Simulation summary

Experimentally, bulk AlAs (zinc blende, F-43m) has a band gap of 2.2 eV (300 K). We ran PBEsol on the (001) surface of AlAs [Pa-3] (10.4 Å film) and found that its calculated E_g is 1.18 eV. When triclinic In3GaSe2S4 [P1, #1] is calculated with LDA, the excess enthalpy over a mechanical mixture of R3 In3GaS6 and R3 In3GaSe6 is 8.955 meV per atom. When monoclinic Ga4Al2P3SbAs2 [Cm, #8] is calculated with MACE-MPA-0 (machine-learned potential), the longitudinal sound speed in the polycrystalline material is 5.417 km/s, the shear sound speed (polycrystalline) is 2.938 km/s and the elastic Debye temperature θ_D is 342.4 K. When Ta2NbPC2 [Pm] is calculated with WC, the density of states within about 0.4 eV of the Fermi energy is 0.558 states/eV per atom. We ran PW91 on the (0001) surface of hexagonal Pb3Sn [P6_3/mmc, #194] (14.1 Å thick) and found that its calculated E_g is 0.00 eV. We ran PBE on the (010) surface of MoGeSi [Cmmm] (16.2 Å film) and found that its calculated E_g is 0.00 eV. When monoclinic Si6Ge5C [Cm, #8] is calculated with GFN1-xTB (tight binding), the calculated energy of the lowest unoccupied state relative to the highest occupied state is 0.154 eV. When Ga6As5Bi [Cm] is calculated with vdW-DF, the calculated energy of the lowest unoccupied state relative to the highest occupied state is 0.000 eV.